Computed values

HSE12s predicts that PtAu3 (Pm-3m) (on the lattice of PtPd3) has a density of states within about 0.2 eV of the Fermi level of 0.277 states/eV per atom and a mean Fermi velocity of 10.97 10⁵ m/s. PBE0 gives Al2GaInP4 (Cm) (ε_biax = -4.5% in the (001) plane) a calculated smallest direct gap of 2.863 eV. r²SCAN+D3(BJ)-ATM gives NbFr2SeCl5 (I4mm) (remark: doubtful: it includes the strain energy of another functional's geometry) an energy of formation of -1.85 eV per atom. r2SCAN gives Cs3RbNi2O4 (Amm2) (remark: doubtful) a hole mass (harmonic mean over directions) of 2.239 m_e. r2SCAN predicts that Hg4MgS5 (I-4m2) has a hole mass (harmonic mean over directions) of 0.171 m_e. r2SCAN gives TaTiN2 (Pmmn) a resistivity at 300 K of 30.9 μΩ cm. r2SCAN gives In3AlSb4 (R3m) a volume of 33.7 Å³ per atom. PBEsol predicts that TiFe (Cmmm) (on the lattice of MnFe) has a density of states within about 0.2 eV of the Fermi level of 1.244 states/eV per atom, a spin polarisation near the Fermi level of -20.62 % and a largest spin moment on one atom of 0.709 μB. HSE06 gives infinite-layer CuCaO2 (-1.5% [110] uniaxial strain) a density of states within about 0.2 eV of the Fermi level of 0.138 states/eV per atom, an energy relative to the unstrained cell of 2.850 meV/atom and a uniaxial stress, positive in tension of -5.202 GPa. LDA predicts that AgI3 (R-3m) has an energy of formation of -0.44 eV per atom. MACE-MPA-0 (machine-learned potential) predicts that AlCoRu (Cmcm) has an energy of formation of -0.21 eV per atom. OFR2 predicts that NbWV2Ge2 (P4mm) has an energy of formation of -0.22 eV per atom.